Simulation summary

Compound	Space group	System	Theory	N–N bond length at the defect [Å]
ordered Hf₀.₅Zr₀.₅O₂	Pc, no. 7	nitrogen substitutional on oxygen neighboring a nitrogen substitutional on oxygen (N_O–N_O), polar orthorhombic structure, Hf and Zr on alternating (001) atomic planes, +3 charge state, on 3-fold and 4-fold coordinated O, C1 local symmetry	RPBE at r2SCAN's lattice	1.185